{"compound": "the reaction cyclo[C(O)CHCH2CHCHCHCHCH]* → cyclo[C(O)CCH2CHCHCHCHCH]* + H* on Rh(100)", "method": "harmonic transition-state theory on rev-vdW-DF2", "remark": "this method missed its lab check on barriers", "log10 of the forward rate constant in s⁻¹ at 200 °C": 4.5, "log10 of the forward rate constant in s⁻¹ at 300 °C": 6.0, "log10 of the forward rate constant in s⁻¹ at 400 °C": 7.1, "base-10 logarithm of the per-site reverse rate constant in s⁻¹ at 300 °C and unit coverages": 8.3}